ωB97X-D3(BJ) predicts that gaseous Ru(CO)3(PF3)⁺ (doublet, cation of: tricarbonyl(trifluorophosphine)ruthenium) has a Hirshfeld spin population on the trifluorophosphine ligand of 0.01.